DFT results

| formula | space group | system | method | remark | defect formation energy [eV] |
|---|---|---|---|---|---|
| Ge3 N8 Si1 Sn2 | R3m | neutral point defect V_Sn (4-fold site), vs. pure elements, 28 atoms/cell | vdW-DF2 | doubtful: it includes the strain energy of another functional's geometry | 5.30 |
| Al4 Ga1 Rh1 Sc1 | P4/mmm | neutral point defect Ga_i, vs. pure elements, 28 atoms/cell | DFT-r2SCAN | doubtful: a label or description may not fit the structure that was computed | 1.99 |
| Si2 V1 | I4/mmm | neutral antisite vanadium on the Si sublattice, 27-site supercell, μ_V at the V-rich limit | SevenNet-0 (machine-learned potential) | - | -0.86 |
| BaPt4In | F-43m | neutral Ba vacancy, 24-atom cell, from the pure elements | DFT-r2SCAN | - | 1.97 |
| Pd3 Ti1 | I4/mmm | neutral point defect V_Pd (site 2 of 2), 32-site supercell, μ_Pd at the Pd-rich limit | DFT-r2SCAN | - | 2.08 |
| Cu1 Ga1 Mg3 Y3 Zn1 | P3 | neutral point defect V_Mg, vs. pure elements, 27 atoms/cell | PET-OMat-S (machine-learned potential) | - | 1.48 |
| Mo1 N6 Ta2 W3 | P3m1 | neutral point defect V_N (next to 3 Mo and 1 W), vs. pure elements, 48 atoms/cell | PET-OMAD-S (machine-learned potential) | - | 1.17 |
| Co1 Sc6 Te2 | P-62m | neutral point defect Te_Sc (13-fold site), vs. pure elements, 27 atoms/cell | DFT-r2SCAN | - | -0.29 |
| Au1 Co2 Se4 | I41/amd | neutral point defect V_Co, vs. pure elements, 28 atoms/cell | MS1 | doubtful: it includes the strain energy of another functional's geometry | 2.92 |
| Au4 Ca2 Sn1 Zn3 | P-4m2 | neutral point defect Ca_Zn (5-fold site), vs. pure elements, 30 atoms/cell | DFT-HSE06 | doubtful: it includes the strain energy of another functional's geometry | 0.86 |
| Al12 Ga3 Zn1 | P4/mmm | neutral point defect N_i, vs. pure elements, 32 atoms/cell | DFT-PBEsol | - | -0.58 |
| As2 B1 Ga3 N2 | Cm | neutral point defect As_i, vs. pure elements, 32 atoms/cell | mBEEF | doubtful: it includes the strain energy of another functional's geometry | 3.16 |
| Ge3 S2 Se3 Sn2 | Cm | neutral point defect V_Sn (next to 2 S and 4 Se), vs. pure elements, 50 atoms/cell | DFT-r2SCAN | doubtful: it includes the strain energy of another functional's geometry | -0.20 |
| Co1 Nb1 Ru5 Ta1 | P4/mmm | neutral point defect Nb_Ta, vs. pure elements, 32 atoms/cell | DFT-r2SCAN | - | 0.23 |
| Cd1 Mg1 Se3 Zn1 | P3m1 | neutral point defect V_Mg, vs. pure elements, 54 atoms/cell | DFT-PBEsol | - | 4.65 |
| Ca3 Ge2 In3 Pd1 | P31m | neutral point defect Pd_Ge, vs. pure elements, 27 atoms/cell | SOGGA | doubtful: it includes the strain energy of another functional's geometry | -0.03 |
| Ba3PtAs4 | Immm | neutral He interstitial, 40-atom cell, from the pure elements | DFT-HSE06 | doubtful: it includes the strain energy of another functional's geometry | 0.35 |
| Cu1 Mg3 Pt1 Y3 Zn1 | P3 | neutral point defect Pt_Mg, vs. pure elements, 27 atoms/cell | DFT-HSE06 | doubtful: it includes the strain energy of another functional's geometry | -1.54 |
| Co1 I12 Y7 | R-3 | neutral point defect V_Y (6-fold site), vs. pure elements, 40 atoms/cell | DFT-r2SCAN | - | 1.35 |
| Ag4BiSb | F-43m | neutral Ag vacancy, 24-atom cell, from the pure elements | TM | doubtful: it includes the strain energy of another functional's geometry | 1.01 |
| Cu4 Ni1 Pt3 | Amm2 | neutral point defect V_Pt (next to 5 Cu, 1 Ni and 6 Pt), vs. pure elements, 32 atoms/cell | MACE-MPA-0 (machine-learned potential) | - | 1.21 |
| Al1 Co2 Ge2 | P-3m1 | neutral point defect V_Co, vs. pure elements, 30 atoms/cell | DFT-PBEsol | - | 0.88 |
| Ir1 La1 O6 Sb1 | P312 | neutral point defect F_i, vs. pure elements, 27 atoms/cell | DFT-PBEsol | - | -1.40 |
| Zr6AuSn2 | P31m | neutral Sn interstitial, 27-atom cell, from the pure elements | r2SCAN+D3(BJ)+SOC | doubtful: it includes the strain energy of another functional's geometry | 1.83 |